Calculations on B2NP (space group P3m1) with r²SCAN yield a harmonic average of the effective mass of holes over crystal directions of 0.311 m0.
Calculations on LaBiAl2O6 (space group P42/mcm) (at 8 GPa) with GGA-PBEsol yield a harmonic average of the effective mass of holes over crystal directions of 0.803 m0.
With GGA-PBEsol, we obtain for ordered Cd0.2Zn0.8Se (space group No. 119) a harmonic average of the effective mass of holes over crystal directions of 0.199 m0.
Calculations on hexagonal lanthanum oxysulfide (+2.4% biaxial strain in the (10-10) plane, other dimensions held) with rSCAN yield a harmonic average of the effective mass of holes over crystal directions of 1.320 m0.
With DFT-LDA, we obtain for Mo2SeTe3 (space group P3m1) (+1.5% biaxial strain in the (0001) plane, other dimensions held) a harmonic average of the effective mass of holes over crystal directions of 1.436 m0.
Calculations on ordered GeS0.5Se0.5 (space group No. 11) (-0.8% uniaxial strain along [100]) with GGA-PBEsol yield a harmonic average of the effective mass of holes over crystal directions of 0.436 m0.
Calculations on Ga6AlP2As5 (space group R3m) (-2% uniaxial strain along [0001]) with DFT-LDA yield a harmonic average of the effective mass of holes over crystal directions of 0.135 m0.
Calculations on MgSn5O6 (space group P4mm) (+0.8% biaxial strain in the (001) plane) with r²SCAN+D3(BJ) yield a harmonic average of the effective mass of holes over crystal directions of 1.278 m0, an elastic strain energy of 1.163 meV/atom and a mean in-plane normal stress in the tension-positive convention of 1.507 GPa.
Calculations on ordered Sn0.5Ge0.5S2 (space group No. 156) with r²SCAN (remark: doubtful) yield a harmonic average of the effective mass of holes over crystal directions of 1.328 m0.
With r²SCAN, we obtain for Sc4Al3N7 (space group No. 166) (-1% biaxial strain in the (0001) plane) a harmonic average of the effective mass of holes over crystal directions of 0.450 m0, an elastic strain energy of 3.886 meV/atom and a mean in-plane normal stress in the tension-positive convention of -5.931 GPa.
With DFT-LDA, we obtain for Cd4HgZnS6 (space group No. 8) (at 4 GPa) a harmonic average of the effective mass of holes over crystal directions of 0.216 m0.
With GGA-PBEsol, we obtain for GaAl5P3As3 (space group No. 156) a harmonic average of the effective mass of holes over crystal directions of 0.278 m0, a G_Hill of 41.74 GPa, a Young's modulus (Voigt–Reuss–Hill average) of 106.4 GPa, an elastic stiffness c11 of 140.7 GPa and an elastic stiffness c12 of 54.68 GPa.
With PBE+D3(BJ), we obtain for ordered InSe0.75S0.25 (space group No. 8) (-3% biaxial strain in the (100) plane) a harmonic average of the effective mass of holes over crystal directions of 0.251 m0, an elastic strain energy of 13.51 meV/atom and a mean in-plane normal stress in the tension-positive convention of -2.623 GPa.
Calculations on PbSnSSe (space group No. 38) (-1% uniaxial strain along [100]) with DFT-LDA yield a harmonic average of the effective mass of holes over crystal directions of 0.127 m0.
Calculations on In3AlN4 (space group C2/m) with GGA-PBEsol yield a harmonic average of the effective mass of holes over crystal directions of 0.833 m0.
With DFT-LDA, we obtain for NaMgLaMoO6 (space group No. 216) (remark: doubtful) a harmonic average of the effective mass of holes over crystal directions of 1.534 m0.